Computed values

rhombohedral dibismuth triselenide, two-dimensional crystal, 2 layers / PBE+D3(BJ) / electron affinity (EA): 5.1 eV
orthorhombic Ga2InAs3 in Imm2, (100) slab, 8.1 Å film / GGA-PBE / computed direct band gap: 1.135 eV
ThOs2B2 in Fddd, Ir substituting for Os, 12.5% Ir / GGA-PBEsol / average DOS within approximately ±0.4 eV of the Fermi level: 0.385 states/eV per atom
Li6Ta2NbO6 in P-31m / GGA-PBEsol / average DOS within approximately ±0.4 eV of the Fermi level: 0.174 states/eV per atom
Ni2AgSn in Fm-3m, (110) surface, 8.6 Å film / GGA-PBEsol / average DOS within approximately ±0.2 eV of the Fermi level: 0.599 states/eV per atom
orthorhombic W2MoO9 in Cmmm / r²SCAN (remark: doubtful) / electron effective mass m*: 0.26 m₀
monoclinic SnZrGeSiO8 in Pm, N_O center (next to 2 Ge and 1 Sn), 12.5% N / AM05 / total spin moment ms of the cell: 1 μ_B / largest on-site spin moment: 0.424 μ_B
monoclinic NiPd2PtSi4 in Pm, neutral Pd_Pt center (site 1 of 2), 32-atom cell / vdW-DF2 / average DOS within approximately ±0.4 eV of the Fermi level: 0.277 states/eV per atom
rhombohedral BiSbSeTe2 in R3m, two-dimensional crystal, 1 layer / HSE06@PBE / computed energy band gap: 1.1 eV
AuCu3-type YIn3 in Pm-3m / WC (remark: doubtful) / average DOS within approximately ±0.2 eV of the Fermi level: 0.469 states/eV per atom / Fermi velocity averaged over the Fermi surface: 6.418 10⁵ m/s
YSc2AlN4 in C2/m / GGA-PBE (remark: doubtful) / average electronic part of the relative permittivity: 9.683 / mean long-wavelength refractive index: 3.112
orthorhombic SnAu2Te3 in Imm2, (100) slab, 9.1 Å film / GGA-PBEsol / work function Φ: 4.9 eV
orthorhombic ordered In0.8Ga0.2As in Imm2, (010) slab, 10.8 Å film / GGA-PBE / electron affinity (EA): 4.3 eV
LiB4Ge in Pmmm, neutral B vacancy (site 2 of 2), 24-atom cell, from the pure elements / AM05 (remark: doubtful: it includes the strain energy of another functional's geometry) / E_form: 1.0 eV
trigonal Sc3In3Ga2BAl3N12 in P3 / PET-OMat-S (machine-learned potential) / atomic volume: 13 A^3/atom
monoclinic tungsten diphosphide, (100) slab, 14.9 Å film / r²SCAN (remark: doubtful: it includes the strain energy of another functional's geometry) / surface energy σ: 1.6 J/m^2
monoclinic ordered InP0.375As0.625 in Pm, neutral V_As center (site 2 of 5), 32-atom cell, from the pure elements / r²SCAN / E_form: 2.8 eV
B1 hafnium(IV) carbide, (001) slab, 9.2 Å film / WC / average DOS within approximately ±0.2 eV of the Fermi level: 0.139 states/eV per atom
hcp aluminium, (10-10) slab, 7.4 Å film / GGA-PBE (remark: doubtful: it includes the strain energy of another functional's geometry) / surface energy σ: 0.8 J/m^2; vs experiment: Al (Fm-3m): mean surface energy 1.14 J/m² (in ultra high vacuum or helium)
NiIn2 in I4/mcm, (101) surface, 6.3 Å film / GGA-PBEsol (remark: doubtful: it includes the strain energy of another functional's geometry) / surface energy σ: 1.0 J/m^2
Ag4Al3GaO8 in R-3m / WC / atomic volume: 11 A^3/atom
stolzite (lead tungsten oxide), P_O center, 1 in 16 / GGA-PBEsol / substitution energy: 5.6 eV
tetragonal strontium iron arsenide (SrFe2As2) in I4/mmm, (101) slab, 3.8 Å film / r²SCAN / average DOS within approximately ±0.2 eV of the Fermi level: 0.320 states/eV per atom / DOS spin polarization near EF: 14.14 % / largest on-site spin moment: 2.591 μ_B
ordered GeS0.25Se0.75, P_S center in a sheet, 1 in 4 / GGA-PBEsol (remark: doubtful) / substitution energy: 1.4 eV